Crystal & Symmetry & Functional & Result & lab value \\
\hline
rhombohedral Sn$_3$PO$_4$F$_3$ & R3 & r2SCAN+rVV10 & density 4.63 g/cm³; energy above competing phases -9 meV/atom; cohesive energy 4.75 eV/atom & - \\
rhombohedral InTlS$_2$ & R$\bar{3}$m & DFT (r2SCAN) & density 6.56 g/cm³; energy above competing phases -32 meV/atom; cohesive energy 3.30 eV/atom & - \\
AgBi3S5 & C2/m & DFT (PBEsol) & density 6.89 g/cm³ & density = 6.8 g/cm³ (pavonite, synthetic) \\
Fe4(OH)3Br5 & P1 & DFT (r2SCAN) & density 4.25 g/cm³; energy above competing phases 49 meV/atom; cohesive energy 3.64 eV/atom & - \\
KCu3S2 & C2/m & DFT (r2SCAN) & density 4.58 g/cm³; energy above competing phases 23 meV/atom; cohesive energy 3.65 eV/atom & density = 4.46 g/cm³ (CsAg3S2 type, X-ray density, X-ray diffraction) \\
cubic LiBC & F$\bar{4}$3m & DFT (PBE) & density 2.61 g/cm³; energy above competing phases 595 meV/atom; cohesive energy 5.03 eV/atom & - \\
hexagonal Al$_2$Ni$_4$CeCa & P$\bar{6}$m2 & DFT (r2SCAN) & density 5.63 g/cm³; energy above competing phases 52 meV/atom; cohesive energy 4.40 eV/atom; states at Fermi level 0.72 per eV per atom & - \\
monoclinic KHSeO$_4$ & P2$_1$/c & r2SCAN+rVV10 & density 3.03 g/cm³; energy above competing phases 16 meV/atom; cohesive energy 3.69 eV/atom & - \\